Simulation summary

B2GP-PLYP-D3(BJ)//ωB97X-D3(BJ) gives the gas-phase dissociative ionization e⁻ + ScCl3(CO) → ScCl3⁺ + CO + 2 e⁻ (remark: not checked against measurements) a thermochemical threshold Eth(0 K) of 11.68 eV.
PBE0-D3(BJ)//ωB97X-D3(BJ) predicts that the gas-phase ion-pair formation e⁻ + Ta(NtBu)Cl3 → TaCl3⁻ + NtBu⁺ (rearranged) + e⁻ (remark: not checked against measurements; the double hybrid and the other functionals disagree; a ground state's spin is unsure) has a thermochemical threshold Eth(0 K) of 10.68 eV.
r²SCAN-D4//ωB97X-D3(BJ) gives electron-impact ion-pair formation from gas-phase GeF2Cl giving GeF2⁺ and Cl⁻ (remark: not checked against measurements) a thermochemical threshold Eth(0 K) of 9.66 eV.
PBE0-D3(BJ)//ωB97X-D3(BJ) predicts that the gas-phase dissociative electron attachment e⁻ + SiH2(SiMe3) → SiH(SiMe3) + H⁻ (remark: not checked against measurements) has a thermochemical threshold Eth(0 K) of 2.63 eV.
ωB97M-V//ωB97X-D3(BJ) gives dissociative electron attachment to gas-phase CoS yielding S⁻ and Co (remark: not checked against measurements) a thermochemical threshold Eth(0 K) of 1.51 eV.
r²SCAN-D4//ωB97X-D3(BJ) gives the gas-phase dissociative ionization e⁻ + AlMe2(GeH3) → AlMe(GeH3) + CH3⁺ + 2 e⁻ (remark: not checked against measurements) a thermochemical threshold Eth(0 K) of 13.33 eV.
PBE0-D3(BJ)//ωB97X-D3(BJ) gives the gas-phase dissociative electron attachment e⁻ + CdCl → Cd + Cl⁻ (remark: not checked against measurements) a thermochemical threshold Eth(0 K) of -1.51 eV.
PBE0-D3(BJ)//ωB97X-D3(BJ) predicts that the gas-phase dissociative ionization e⁻ + TaH2F2 → TaHF2 + H⁺ + 2 e⁻ (remark: not checked against measurements; a ground state's spin is unsure) has a thermochemical threshold Eth(0 K) of 16.57 eV.
ωB97M-V//ωB97X-D3(BJ) predicts that the gas-phase ion-pair formation e⁻ + GeHMe2Cl → GeMe2Cl⁺ + H⁻ + e⁻ (remark: not checked against measurements) has a thermochemical threshold Eth(0 K) of 9.64 eV.
B2GP-PLYP-D3(BJ)//ωB97X-D3(BJ) gives the gas-phase dissociative electron attachment e⁻ + ZrCl(OMe)3 → ZrCl(OMe)2 + OCH3⁻ (remark: not checked against measurements) a thermochemical threshold Eth(0 K) of 3.47 eV.
CCSD(T)//ωB97X-D3(BJ) gives the gas-phase dissociative ionization e⁻ + PhSH → C6H5S (SMILES [S]c1ccccc1) + H⁺ + 2 e⁻ (parent molecule: benzenethiol) (remark: not checked against measurements) a thermochemical threshold Eth(0 K) of 17.02 eV.
r²SCAN-D4//ωB97X-D3(BJ) gives the loss of O⁻ from COCl2 on gas-phase electron attachment to leave neutral CCl2 (remark: not checked against measurements) a thermochemical threshold Eth(0 K) of 5.83 eV.